Within r2SCAN+rVV10, ZnIn2SeS3 (space group P2/m) is found to have a mean electron effective mass of 0.19 m_e.

TlMnCl₄ (space group Cccm, orthorhombic) was studied in r2SCAN+U+rVV10, where its mean electron effective mass equals 5.30 m_e.

Within r2SCAN+U, Cu₂NiSiO₅ (space group C2/m, monoclinic) is found to have a mean electron effective mass of 14.00 m_e.

Rb₄BiF (space group Cmcm, orthorhombic) was studied in r2SCAN+rVV10, where its mean electron effective mass equals 0.15 m_e.

Within r2SCAN+rVV10, Bi₂SnSe₄ (space group R3̄m, rhombohedral) is found to have a mean electron effective mass of 0.20 m_e.

Within r2SCAN+rVV10, C4H10Cl2FeN2 (space group C2/c) is found to have a mean electron effective mass of 6.80 m_e.

rubidium hypophosphite (space group Pnma, orthorhombic) was studied in r²SCAN, where its mean electron effective mass equals 1.20 m_e.

Within r²SCAN, Mg₂SeS (space group R3̄m, rhombohedral) is found to have a mean electron effective mass of 0.34 m_e.

Within r2SCAN+rVV10, RbAgS (space group Cmcm, orthorhombic) is found to have a mean electron effective mass of 0.57 m_e.

YCr₂MoO₆ (space group R3, rhombohedral) was studied in r2SCAN+U, where its mean electron effective mass equals 1.80 m_e.

Within r²SCAN, CaYIO6 (space group P-31c) is found to have a mean electron effective mass of 0.80 m_e.

C₁₀H₈ClN₃O₄ (space group P2₁, monoclinic) was studied in r2SCAN+rVV10, where its mean electron effective mass equals 7.40 m_e.

Within r2SCAN+rVV10, Fr₂RbTaTe₄ (space group I4̄2m, tetragonal) is found to have a mean electron effective mass of 0.89 m_e.

SrPb₃S₄ (space group Cmmm, orthorhombic) was studied in r2SCAN+rVV10, where its mean electron effective mass equals 0.20 m_e.

Ag₂MgMn₂O₆ (space group R3̄, rhombohedral) was studied in r2SCAN+U, where its mean electron effective mass equals 1.80 m_e.

Cs₂LiCuF₆ (space group P3̄m1, trigonal) was studied in r²SCAN, where its mean electron effective mass equals 47.00 m_e.

Sc2(CO3)3 (space group I213) was studied in r²SCAN, where its mean electron effective mass equals 12.00 m_e.

Within r²SCAN, Sr₃Pm₂PuN₆ (space group C2/m, monoclinic) is found to have a mean electron effective mass of 6.60 m_e.

C₄H₉ClO₂S (space group P2₁/c, monoclinic) was studied in r2SCAN+rVV10, where its mean electron effective mass equals 6.00 m_e.

Cs4CmO4 (space group C2/m) was studied in r2SCAN+rVV10, where its mean electron effective mass equals 11.00 m_e.

Within r2SCAN+rVV10, La6RhCl11 (space group C2/m) is found to have a mean electron effective mass of 6.00 m_e.

C13H16N2O2 (space group Cc) was studied in r2SCAN+rVV10, where its mean electron effective mass equals 3.70 m_e.

Within r²SCAN, Li₂DyErS₄ (space group P2/m, monoclinic) is found to have a mean electron effective mass of 0.49 m_e.

PaIBr₆ (space group C2/m, monoclinic) was studied in r2SCAN+rVV10, where its mean electron effective mass equals 1.50 m_e.

Within r²SCAN, Nb₂Ni₃Se₈ (space group Pbam, orthorhombic) is found to have a mean electron effective mass of 0.59 m_e.

Within r2SCAN+rVV10, C₄N₄Te (space group P2₁2₁2₁, orthorhombic) is found to have a mean electron effective mass of 1.90 m_e.

Within r2SCAN+U, BiCrTiO₆ (space group P4₂nm, tetragonal) is found to have a mean electron effective mass of 1.40 m_e.

Within r2SCAN+rVV10, Ag₅AsSe₄Cl₂ (space group Amm2, orthorhombic) is found to have a mean electron effective mass of 0.24 m_e.

Within r²SCAN, Cs₂LuF₅ (space group C2/m, monoclinic) is found to have a mean electron effective mass of 0.48 m_e.

AuCrSe₂ (space group R3̄m, rhombohedral) was studied in r²SCAN, where its mean electron effective mass equals 0.69 m_e.

CsLaGe₂Br₈ (space group P1̄, triclinic) was studied in r2SCAN+rVV10, where its mean electron effective mass equals 1.40 m_e.

Within r2SCAN+rVV10, CsRbIn₂I₈ (space group R3̄, rhombohedral) is found to have a mean electron effective mass of 0.67 m_e.